Computed values

At the DFT (LDA) level, the (110) surface of AgAlO2 (I-42d) (8.7 Å film) shows a valence band maximum below the vacuum level of 6.20 eV.

According to DFT-HSE06, the (101) facet of Ta₂La₃N₆ (I4/mmm) (t_film = 7.9 Å) has a valence band maximum below the vacuum level of 2.27 eV.